PtCuBe4 (space group R3m) / anisotropic Eliashberg theory in PBEsol / anisotropic Eliashberg Tc: 5.0 K
FeOCl-type ScOCl / hybrid DFT (HSE06) / calculated direct band gap: 6.02 eV / ρ_calc: 2.57 g/cc / energy above the lowest-energy combination of other phases: -47 meV atom⁻¹
TlBa₂BiS₄ (space group Cm) / r2SCAN with spin-orbit coupling / VB-edge spin splitting Δv from r2SCAN: 14 meV / valence-band-edge Rashba constant calculated with r²SCAN: 0.44 eV Å / r²SCAN VB-edge uniaxial spin fraction: 61 % / overall uniaxial spin fraction at the valence band maximum in r²SCAN: 61 % / spin splitting at the bottom of the conduction band with the r2SCAN meta-GGA: 124 meV
CsBrCl4 (space group C2/m) / r2SCAN+rVV10 / magnetization M: 0.00 Bohr magnetons per atom
RbCl₃ (space group I4/mcm) / DFT (r2SCAN) / calculated direct band gap: 2.95 eV
TcPt2 (space group I4/mmm) / DFT (r2SCAN) / TD-DFT optical penetration depth δp at λ = 30.4 nm: 11.3 nm / TD-DFT optical penetration depth δp at λ = 58.4 nm: 3.8 nm / 30.4 nm reflectivity calculated with time-dependent DFT: 1.61 % / 58.4 nm reflectivity calculated with time-dependent DFT: 28.3 %
YHO (space group P4/nmm) / DFT (r2SCAN) / ρ_calc: 4.69 g/cc / energy above the lowest-energy combination of other phases: 10 meV atom⁻¹ / E_coh per atom: 5.59 eV per atom
BaCuP (space group P6̄m2) / r2SCAN+rVV10 / principal EFG component Vzz at Cu: 13.60 10²¹ V/m² / copper quadrupole asymmetry parameter: 0.00 / ν_NQR(⁶³Cu): 36.18 MHz / ⁶³Cu nuclear quadrupole coupling constant (NQCC): 72.36 MHz